- Zn2PbO4 (space group Cmmm, no. 65): DFT-r2SCAN total magnetic moment per atom 0.00 μB/atom
- W3V (space group Fm-3m, no. 225): DFT-r2SCAN total magnetic moment per atom 0.00 μB/atom
- HgCa3N (space group Cmcm, no. 63), element: F: DFT-r2SCAN average binding energy of interstitial F 6.03 eV per atom, volume expansion upon F insertion 4.1 %, inserted F per f.u. 0.5, energy above competing phases after full F insertion 103 meV atom⁻¹, average binding energy of inserted F 6.03 eV
- ZrSrF6 (space group Cmme, no. 67), gap: HSE06, wavelength: 589, thickness: 500: DFT-r2SCAN calculated Kane parameter E_p for the transition across the lowest direct bandgap 0.00 eV
- Mn2Ba3O8 (space group R-3m, no. 166): r²SCAN+U calculated minimum direct band gap 2.16 eV
- Cs2MgRu(CN)6 (space group Fm-3m): r²SCAN+rVV10 density 3.06 g/cm³, energy relative to competing phases -49 meV atom⁻¹, cohesive energy 5.77 eV per atom
- NbNi2 (space group Fd-3m): DFT-r2SCAN density 9.10 g/cm³, energy relative to competing phases 62 meV atom⁻¹, cohesive energy 5.44 eV per atom, total density of states (TDOS) at E_F 0.63 per eV per atom
- PdFe3C (space group Pm-3m, no. 221): DFT-r2SCAN ΔH_f 0.10 eV per atom
- Zn36Nd6Ba11Na (space group Imm2, no. 44): DFT-PBEsol (remark: 4f moments left out) total magnetic moment per atom 0.00 μB/atom
- CoPS (space group Pca2_1, no. 29): r²SCAN+rVV10 energy released on O2 uptake 5.60 eV per molecule, gravimetric O2 uptake in the first step 39.4 %
- KCuHfC3N6 (space group P6_3, no. 173): r²SCANh calculated minimum direct band gap 2.90 eV, calculated band gap with SOC 2.79 eV, density 3.97 g/cm³, energy relative to competing phases 48 meV atom⁻¹
- Pt3Mn2TiSb3 (space group Cc, no. 9): DFT-r2SCAN mean atomic volume 20.1 Å³/atom
- Fe2BaNaO6 (space group P4/mmm, no. 123): DFT-r2SCAN density 5.46 g/cm³, energy relative to competing phases 143 meV atom⁻¹, cohesive energy 4.69 eV per atom, total density of states (TDOS) at E_F 0.28 per eV per atom
- CoNiSe2 (space group P-4m2, no. 115): DFT-r2SCAN total magnetic moment per atom 0.26 μB/atom
- Rb3SbSe4 (space group I-43m): r²SCAN+rVV10 density 4.15 g/cm³, energy relative to competing phases 11 meV atom⁻¹, cohesive energy 3.03 eV per atom
- GaZnPt (space group Pnma, no. 62): DFT-r2SCAN B_0 138 GPa